Computed values

Ge₅Si₉ [Imm2], shear strain of +1.12% between the [100] and [001] directions by GGA-PBEsol → strain energy 0.569 meV atom⁻¹, shear stress τ 0.779 GPa